## amorphous-phase As₂Se₃, reaction As-Se + HCl → As-Cl + H-Se of one molecule with one As-Se bond, at one 2.42 Å bond picked as typical, with the attacked As bonded to 3 Se, and the leaving Se to 2 As at an angle of 100° to the bond
r2SCAN on r2SCAN+rVV10 geometries results
remark: not checked against measurements; a learned potential made the glass
pre-reaction complex (PRC) formation energy from the free gas molecule and the empty glass host: 1.08 eV

## amorphous-phase GeSe, reaction Ge-Se + H2 → Ge-H + H-Se of one molecule with one Ge-Se bond, at one 2.38 Å bond picked as typical, with the attacked Ge bonded to 2 Se and 2 Ge, and the leaving Se to 2 Ge at an angle of 105° to the bond
r2SCAN+rVV10 results
remark: not checked against measurements; a learned potential made the glass
pre-reaction complex (PRC) formation energy from the free gas molecule and the empty glass host: 0.59 eV

## amorphous SiOCN containing 11 atomic percent hydrogen (modeled as Si₄₀O₄₀N₁₈C₁₀H₁₄), reaction Si-C + H2S → Si-SH + H-C of one molecule with one Si-C bond, at one 1.88 Å bond picked as typical, with the attacked Si bonded to 2 O, 1 N and 1 C, and the leaving C to 2 H and 2 Si at angles of 106°, 106° and 129° to the bond
r2SCAN+rVV10 results
remark: not checked against measurements; the glass is a bond-switching model
pre-reaction complex (PRC) formation energy from the free gas molecule and the empty glass host: 0.43 eV

## hydrogenated amorphous silicon, with 10% H (modelled as H12Si108), reaction Si-H + H2S → Si-SH + H2 of one molecule with one Si-H bond, at one 1.49 Å bond picked as typical, with the attacked Si bonded to 1 H and 3 Si, and the leaving H to 1 Si
r2SCAN on r2SCAN+rVV10 geometries results
remark: not checked against measurements; a learned potential made the glass; other bonds change too; some cells of the glass have a lower form
pre-reaction complex (PRC) formation energy from the free gas molecule and the empty glass host: 1.80 eV